## BaAg2GaGe, slab model of the (100) surface, thickness ≈ 9 Å, indices referred to the ordered cell
DFT-PBEsol results
work function: 3.62 eV

## HfTi3Ni4Si4 (P-43m), neutral Ni-on-Ti antisite, 24-atom cell, from the pure elements
WC results
remark: doubtful: it includes the strain energy of another functional's geometry
formation energy: 3.83 eV

## hexagonal FrScSe2 (P6_3/mmc)
DFT-PBEsol results
C33: 92.20 GPa
C44: 25.67 GPa
Voigt-Reuss-Hill Poisson ratio ν_VRH: 0.253
aggregate compressional wave velocity V_P: 3.515 km s⁻¹
isotropic aggregate V_S: 2.021 km s⁻¹
Debye temperature (elastic): 218.2 K

## monoclinic In3Al3N4As2 (Cm), neutral nitrogen vacancy defect (Vac_N) (next to 3 Al), 36-atom supercell, elemental reference states
DFT-PBEsol results
formation energy: 0.40 eV

## tetragonal BaNi4Au8 (I4/mmm), neutral antisite nickel on the gold sublattice (Ni_Au) (10-fold site), 26-atom supercell, elemental reference states
DFT (r2SCAN) results
formation energy: 0.73 eV

## orthorhombic Li2SOH2 (Pmn2_1)
RPA@r²SCAN results
ΔE_mix vs. Ama2 LiOH and Ama2 LiSH: 23.96 meV per atom

## monoclinic Ba2CaMgCd2P2As2 (Cm)
PET-MAD-S 1.6 (machine-learned potential) results
isotropic aggregate V_S: 2.440 km s⁻¹
Debye temperature (elastic): 271.3 K

## NaN3 (R-3m), neutral O interstitial, 32-atom cell, N-rich
DFT (LDA) results
remark: doubtful: it includes the strain energy of another functional's geometry
formation energy: -0.02 eV

## monoclinic Ga2AlBAs4 (Cm)
DFT (r2SCAN) results
ΔE_f: -0.29 eV per atom

## Ta2AlC MAX phase, iron incorporated on the aluminum sublattice (Fe_Al), site fraction 1/8
MS1 results
remark: doubtful: it includes the strain energy of another functional's geometry
substitutional energy: 1.12 eV

## Co3Ge2 (R-3m), (10-11) surface, 16.6 Å film
MACE-MPA-0 (machine-learned potential) results
γ_surf: 1.43 J/m2

## ZnHgV2O7 (C2)
LC-ωPBE results
median optical transition energy E_med: 13.16 eV

## tetragonal Sc5Pd4Zn (P4/mmm), (1 1 0) facet, 4.6 Å thick layer
hybrid DFT (HSE06) results
work function: 3.43 eV

## Hf2PdH2 (I4/mmm)
DFT (r2SCAN) results
lattice constant a: 3.208 Å
c-axis length: 12.12 Å

## trigonal Pt2AuZn7 (P3m1), (11-20) facet, 4.3 Å thick layer
r²SCAN+D3(BJ)-ATM+SOC results
work function: 4.32 eV

## tetragonal rutile SnO2
M08-HX results
calculated widest DOS gap near the Fermi level E_F: 6.993 eV
calculated occupied-unoccupied gap: 6.993 eV
observed: band gap 3.6 eV (n-type)